Computed values

| compound | space group | system | functional | remark | result |
|---|---|---|---|---|---|
| In-Ga-Zn oxide (amorphous, 1:1:4 metal atomic ratio) | - | Zn atom (neighbours O at 1.92, 1.97, 1.99 and 2.03 Å; H at 2.02 Å; nearest metal Zn at 2.94 Å; 2.02 Å from the defect) at interstitial H (charge 0; as H on metal; nearest metals Zn at 1.8 Å, Zn at 2.0 Å, In at 2.4 Å, Zn at 2.6 Å and In at 3.0 Å) | r2SCAN | a learned potential made the glass; the structure isn't a minimum in HSE06; this form is never the stable one in HSE06 | local s spin magnetization inside the PAW sphere -0.005 electrons; p contribution to the atom's net spin in its projector augmented-wave (PAW) sphere -0.003 electrons; d-projected spin population within the atomic PAW sphere 0.038 electrons |
| monoclinic hafnia | No. 14 | nearest-neighbor V_O–V_O pair, ground-state structure at each charge state q | r2SCAN | the pair may not be bound; not checked against measurements | minimum principal component of the elastic dipole tensor, charge state +4, Fermi level at the valence band maximum (positive for expansion) -1.5 eV; middle of the three eigenvalues of the elastic dipole P, charge state q = +4, Fermi level pinned at the VBM, P > 0 for expansion 3.6 eV; largest principal value of the elastic dipole tensor in charge state +4 with the Fermi level at the VBM (positive for lattice expansion) 21.4 eV |
| a-Si3N4 (4.3 NH2/nm², 4.3 NH/nm²) after the reaction N-H* + WF6 → N-WF5* + HF | - | reaction WF5* + H2 → WHF4* + HF, cell footprint 1.16 nm², gas pressure set to 10 Pa | transition-state theory on r2SCAN+rVV10 | not checked against measurements; its edge-sharing tetrahedra may be unusually reactive; one patch of a glass that a learned potential made; the precursor's own reaction is doubtful; the products lie above the transition state; the slab has a lower form | Arrhenius activation energy of the surface reaction starting from the adsorbed state at 250 °C 0.88 eV; log10 of the prefactor of the reaction from the adsorbed state in s⁻¹ at 250 °C 9.9; log10 k_fwd (k_fwd in s⁻¹, adsorbed reactant) at 250 °C 1.4; log10 of the reactive sticking coefficient at 250 °C -15.6 |
| polar orthorhombic (Pca21) Hf0.5Zr0.5O2 with Nb on 6.25% of the cation sites and N on 3.12% of the anion sites | - | stress-free, one quasi-random Hf15Zr15Nb2O62N2 cell, lowest unconstrained path found for polarization reversal in 32 formula units | HSE06 on r2SCAN+rVV10 geometries | not checked against measurements | activation barrier for ferroelectric switching 47.3 meV per formula unit |
| gas-phase dissociative electron attachment e⁻ + AlH(nBu) → Al(nBu) + H⁻ | - | - | B2GP-PLYP-D3(BJ)//ωB97X-D3(BJ) | not checked against measurements | thermodynamic threshold energy at 0 K 1.48 eV |
| OH⁺ + HfF(OH) + 2e⁻ fragmentation channel of gas-phase HfF(OH)2 under electron impact | - | - | r2SCAN-D4//ωB97X-D3(BJ) | not checked against measurements | thermodynamic threshold energy at 0 K 18.66 eV |
| SnO2 (P42/mnm) with Ti on 3.12% of the Sn sites (8.6×10²⁰ cm⁻³) | - | periodic array of neutral dopants, at the undoped r2SCAN lattice, no spin-orbit coupling | TASK on r2SCAN geometries | the same calculation in HSE06 missed its lab check | calculated dopant-induced band-gap change ΔEg between host-derived band edges 0.079 eV |
| gas-phase DEA reaction GaH(AsH3) + e⁻ → Ga(AsH3) + H⁻ | - | - | ωB97M-V//ωB97X-D3(BJ) | not checked against measurements | thermodynamic threshold energy at 0 K 2.10 eV |